r2SCAN gives tetragonal K2CuCoO4 (I-4) an E_f of -1.28 eV atom⁻¹. r2SCAN predicts that rhombohedral Fe2CrVO6 (R3) has an E_f of -2.12 eV atom⁻¹. r2SCAN gives hexagonal Pr2Ru2I (P63/mmc) an E_f of -0.66 eV atom⁻¹. r2SCAN+rVV10 predicts that triclinic zirconium trichloride (P-1) has an E_f of -2.08 eV atom⁻¹. Experiment gives ZrCl3 (phase not stated) a formation enthalpy of -1.85 eV/atom (298 K). HSE06 gives tetragonal SrAl2Te4 (I422) an E_f of -1.00 eV atom⁻¹. r2SCAN predicts that orthorhombic Mn3Sb (Cmcm) has an E_f of -0.13 eV atom⁻¹. r2SCAN+rVV10 predicts that K6Po2Te (P-62m) has an E_f of -1.12 eV atom⁻¹. r2SCAN predicts that orthorhombic LaSmAl (Pnma) has an E_f of -0.31 eV atom⁻¹. r2SCAN gives CrRh2O6 (P42/mnm) an E_f of -1.37 eV atom⁻¹. r2SCAN+U gives rhombohedral CoGaAl2O6 (R3) an E_f of -2.52 eV atom⁻¹. r2SCAN predicts that triclinic LiBe3BO5 (P1) has an E_f of -2.79 eV atom⁻¹. r2SCAN+U+rVV10 predicts that Cs2Co2O5 (R32) has an E_f of -1.19 eV atom⁻¹. HSE06 predicts that cubic silver bismuth disulfide (Fd-3m) has an E_f of -0.26 eV atom⁻¹. In the lab, AgBiS2 (phase not stated) shows a formation enthalpy of -118.6 kJ/mol (298 K, EMF). r2SCAN+rVV10 predicts that hexagonal ThSeS (P-62m) has an E_f of -2.23 eV atom⁻¹. r2SCAN predicts that Li4Al3Hf3O12Cl (P-43n) has an E_f of -3.00 eV atom⁻¹. PBE gives cubic actinium phosphide (Fm-3m) an E_f of -1.50 eV atom⁻¹.